We ran rVV10 on 1T-platinum diselenide (space group P-3m1) and found that its N(E) within ~0.2 eV of EF is 0.268 states/eV per atom and its Fermi-surface average of vF is 3.964 10⁵ m/s. When cubic Laves phase ZrCo2 is calculated with DFT-HSE06, the N(E) within ~0.2 eV of EF is 0.869 states/eV per atom. We ran OFR2 on As2 Ba1 Hf1 (space group R-3m) and found that its N(E) within ~0.2 eV of EF is 0.154 states/eV per atom and its Fermi-surface average of vF is 5.347 10⁵ m/s. When Ag2 La1 (space group I4/mmm) is calculated with DFT-r2SCAN, the N(E) within ~0.2 eV of EF is 0.561 states/eV per atom, the Fermi-surface average of vF is 5.452 10⁵ m/s, the direction-averaged Drude plasma frequency is 4.651 eV, the intraband plasma energy for polarisation parallel to the basal plane is 4.879 eV, the c-axis Drude plasma frequency is 4.158 eV and the orientation-averaged ρλ product is 14.15 10⁻¹⁶ Ω m². When Si1 Ti1 Y1 (space group P4/nmm) is calculated with vdW-DF-cx, the N(E) within ~0.2 eV of EF is 1.073 states/eV per atom. When Cu2 Zn3 (space group P-3m1) (at the lattice parameters of Cu2Al3) is calculated with rMS-RPBEl, the N(E) within ~0.2 eV of EF is 0.351 states/eV per atom. We ran BLYP on Cr3Si-type Ti3Pt (applied [001]–[110] shear of +3%) and found that its N(E) within ~0.2 eV of EF is 1.375 states/eV per atom, its elastic strain energy is 1.712 meV per atom and its τ is 1.227 GPa. When WPtHg (space group P4/nmm) is calculated with DFT-PBEsol, the N(E) within ~0.2 eV of EF is 0.470 states/eV per atom. We ran DFT-r2SCAN on MgY2Cd (space group P4mm) and found that its N(E) within ~0.2 eV of EF is 1.023 states/eV per atom, its Fermi-surface average of vF is 3.638 10⁵ m/s, its direction-averaged Drude plasma frequency is 4.122 eV, its intraband plasma energy for polarisation parallel to the basal plane is 4.477 eV, its c-axis Drude plasma frequency is 3.299 eV and its orientation-averaged ρλ product is 12.91 10⁻¹⁶ Ω m². We ran SCAN+rVV10 on Ti3TaIn2 (space group P4/mmm) (at 10 GPa) and found that its N(E) within ~0.2 eV of EF is 0.585 states/eV per atom. We ran WC on Au1 Mg3 Si2 Y3 (space group P-62m) and found that its N(E) within ~0.2 eV of EF is 0.286 states/eV per atom. When Al1 Cu1 Pd2 (space group I4/mmm) is calculated with r²SCAN+rVV10, the N(E) within ~0.2 eV of EF is 0.229 states/eV per atom and the Fermi-surface average of vF is 10.38 10⁵ m/s. We ran DFT-PBEsol on AsCu3 (space group Pm-3m) (at 3 GPa) and found that its N(E) within ~0.2 eV of EF is 0.274 states/eV per atom. We ran WC on Hf2TiMnAl3 (space group P6mm) (+2% uniaxial strain along [11-20]) and found that its N(E) within ~0.2 eV of EF is 0.778 states/eV per atom, its spin polarization near the Fermi level is 27.47 % and its maximum spin magnetic moment on a single atom is 2.456 Bohr magnetons. When Rh2IrSb (space group I4/mmm) is calculated with DFT-HSE06, the N(E) within ~0.2 eV of EF is 0.977 states/eV per atom and the Fermi-surface average of vF is 3.243 10⁵ m/s. When Sr3Zn (space group P4/mmm) is calculated with DFT (LDA), the N(E) within ~0.2 eV of EF is 0.938 states/eV per atom and the Fermi-surface average of vF is 3.412 10⁵ m/s. We ran DFT-HSE06 on L21 TaNi2Al (ε_biax = +1% in the (001) plane, all other strains zero) and found that its N(E) within ~0.2 eV of EF is 0.370 states/eV per atom, its Fermi-surface average of vF is 5.275 10⁵ m/s, its elastic strain energy is 3.504 meV per atom and its avg. in-plane stress (+ = tension) is 4.157 GPa. When Ag1 In1 Pd1 Pt1 (space group Pmmm) is calculated with WC, the N(E) within ~0.2 eV of EF is 0.209 states/eV per atom and the Fermi-surface average of vF is 6.019 10⁵ m/s. We ran DFT-PBEsol on Fe1 Ni1 Pt2 (space group P4/mmm) (-2.25% uniaxial strain parallel to [001]) and found that its N(E) within ~0.2 eV of EF is 0.877 states/eV per atom, its Fermi-surface average of vF is 3.269 10⁵ m/s, its spin polarization near the Fermi level is -55.43 %, its maximum spin magnetic moment on a single atom is 3.159 Bohr magnetons, its elastic strain energy is 4.018 meV per atom and its uniaxial stress (+ tensile, − compressive) is -4.175 GPa. When Cu1 Ga2 Ru1 (space group P4/mmm) (at the lattice parameters of RuIrGa2) is calculated with DFT-HSE06, the N(E) within ~0.2 eV of EF is 0.291 states/eV per atom. We ran HSE12s on Al3 Cu3 Pt2 (space group P-62m) and found that its N(E) within ~0.2 eV of EF is 0.223 states/eV per atom. We ran rev-vdW-DF2 on MoSi2 (space group P4/mmm) and found that its N(E) within ~0.2 eV of EF is 0.621 states/eV per atom. When Ba1 Ca1 Pd1 Sr2 (space group P4/mmm) is calculated with HSE12s, the N(E) within ~0.2 eV of EF is 0.772 states/eV per atom. When Pt1 Te1 Y2 (space group R3m) is calculated with DFT-r2SCAN, the N(E) within ~0.2 eV of EF is 0.294 states/eV per atom, the Fermi-surface average of vF is 3.551 10⁵ m/s, the direction-averaged Drude plasma frequency is 2.145 eV, the intraband plasma energy for polarisation parallel to the basal plane is 2.201 eV, the c-axis Drude plasma frequency is 2.028 eV and the orientation-averaged ρλ product is 49.61 10⁻¹⁶ Ω m².